Simulation summary

| Formula | Symmetry | Case | Functional | Remark | Result |
|---|---|---|---|---|---|
| BiSbSeTe2 | Cm, no. 8 | - | PBE+D3(BJ) | - | shortest distance from Bi to its first shell of neighbours 3.038 Å; longest distance from Bi to its first shell of neighbours 3.177 Å |
| Ta2Nb2AsBi3 | C2, no. 5 | - | DFT-LDA | - | shortest distance from Bi to its first shell of neighbours 2.760 Å; longest distance from Bi to its first shell of neighbours 2.881 Å |
| Bi | P4/nmm, no. 129 | at 1.5 GPa | GGA-PBE | doubtful | shortest distance from Bi to its first shell of neighbours 3.249 Å |
| BiAsSb6Se12 | Pm, no. 6 | - | PBE+D3(BJ) | - | shortest distance from Bi to its first shell of neighbours 2.892 Å; longest distance from Bi to its first shell of neighbours 2.972 Å |
| Na2Bi2SO3 | Imm2 | at 4 GPa | GGA-PBE | doubtful | shortest distance from Bi to its first shell of neighbours 2.240 Å |
| TaBiBa2O6 | C2/m, no. 12 | - | GGA-PBEsol | - | shortest distance from Bi to its first shell of neighbours 2.337 Å; longest distance from Bi to its first shell of neighbours 2.341 Å |
| Ni3In2Bi2 | C2/m | - | r2SCAN meta-GGA | - | shortest distance from Bi to its first shell of neighbours 2.622 Å; longest distance from Bi to its first shell of neighbours 2.940 Å |